DFT results

r²SCAN run on ReSbO6 (Fm-3m) finished: net spin moment = 0.00 μ_B/atom
r²SCAN run on Mg₂Ag₅Cd₅ (No. 12) finished: net spin moment = 0.00 μ_B/atom
r²SCANh run on Be₂Sn₂As₃P (No. 5) finished: net spin moment = 0.00 μ_B/atom
r²SCAN run on ScCo (No. 221) finished: net spin moment = 0.00 μ_B/atom
revTPSS run on Re3Ni7 (C2/m) finished: net spin moment = 0.00 μ_B/atom
r²SCAN+rVV10 run on NbHTe₂ (No. 194) finished: net spin moment = 0.00 μ_B/atom
HSE run on Ba₃Ta₂O₇ (No. 139) finished: net spin moment = 0.05 μ_B/atom
r²SCAN run on TlDySe2 (R-3m) (remark: 4f moments left out) finished: net spin moment = 0.00 μ_B/atom
r²SCAN+U run on Sr₂₃CaNi₂₄O₇₂ (No. 8) finished: net spin moment = 0.00 μ_B/atom
r²SCAN run on Cu₂GeTe₃ (copper germanium telluride) (No. 44) finished: net spin moment = 0.00 μ_B/atom
r²SCAN+rVV10 run on Sr₅Ge₃ (No. 140) finished: net spin moment = 0.00 μ_B/atom
r²SCAN run on AcIr₂Al₂ (No. 129) finished: net spin moment = 0.00 μ_B/atom
r²SCAN+rVV10 run on Ca4Sb2Te (Fd-3m) finished: net spin moment = 0.00 μ_B/atom
r²SCAN run on Zn₁₅RuO₁₂S₄ (No. 8) (remark: the magnetic order is undecided) finished: net spin moment = 0.06 μ_B/atom
r²SCAN run on ScMnPt₆ (No. 123) (remark: the magnetic order is undecided) finished: net spin moment = 0.58 μ_B/atom
r²SCAN+rVV10 run on ZrMo₃₁S₆₄ (No. 187) finished: net spin moment = 0.00 μ_B/atom
r²SCAN+D4 run on Te2Se (P63mc) finished: net spin moment = 0.00 μ_B/atom
r²SCAN+rVV10 run on HgIn₄Te₂Se (No. 8) finished: net spin moment = 0.00 μ_B/atom
r²SCAN run on Hf₄Fe₃Cu (No. 123) (remark: the magnetic order is undecided) finished: net spin moment = 0.07 μ_B/atom
r²SCAN run on Mn₉Co₈CdAl₁₈ (No. 12) finished: net spin moment = 0.61 μ_B/atom
HSE run on Mg₂ZnTeS₂ (No. 36) finished: net spin moment = 0.00 μ_B/atom
r²SCAN run on Ir₂Si₃ (No. 194) finished: net spin moment = 0.00 μ_B/atom
HSE run on BaSr3Bi2O (I4mm) finished: net spin moment = 0.00 μ_B/atom
r²SCAN+D4 run on monoclinic NbTe2 (C2/m) finished: net spin moment = 0.00 μ_B/atom
r²SCAN+rVV10 run on In₃₂P₃₁F (No. 215) finished: net spin moment = 0.00 μ_B/atom
r²SCAN run on ZrFe₄Si₂ (No. 58) finished: net spin moment = 1.33 μ_B/atom
HSE run on orthorhombic Cu₈SiSe₆ finished: net spin moment = 0.00 μ_B/atom
r²SCAN run on Bi₁₆Sc₁₅MoO₄₈ (No. 146) (remark: the magnetic order is undecided) finished: net spin moment = 0.04 μ_B/atom
r²SCAN run on Ba₈Zn₇Mo(CO₃)₈F₁₆ (No. 6) (remark: the magnetic order is undecided) finished: net spin moment = 0.03 μ_B/atom
vdW-DF3-opt2 run on InAsS (No. 62) finished: net spin moment = 0.00 μ_B/atom
r²SCANh run on LaAg₅F₈ (No. 119) finished: net spin moment = 0.00 μ_B/atom
HSE run on MgCrO₄ (magnesium chromate) (No. 12) finished: net spin moment = 0.00 μ_B/atom